Q: What does a mean-field microkinetic model on RPBE//rev-vdW-DF2 (worse than guessing on published processes) give for a thermal ALD recipe for PtSi (pulse order: PtF<sub>6</sub>, SiHCl<sub>3</sub>, H<sub>2</sub>) on PtSi(011) with Si surface termination (b < a < c cell) (doses: 10 Pa for 2 s then 100 Pa for 10 s then 100 Pa for 10 s, with 5 s purges) (remark: this model missed its lab check; saturation is unsure, as dense layers rebuild the surface; self-limited growth, off the film's composition)?
A: The net GPC (Pt, 400 °C) is 0.66 atoms/nm² and the net GPC (Si, 400 °C) is 0.00 atoms/nm².